DFT results

rSCAN predicts that ZrNbSn₄S₆Se₆ (space group P3m1) (remark: doubtful: it includes the strain energy of another functional's geometry) has an energy of mixing from NbSn2S3Se3 and ZrSn2S3Se3 in the P3m1 structure of 3.493 meV/atom.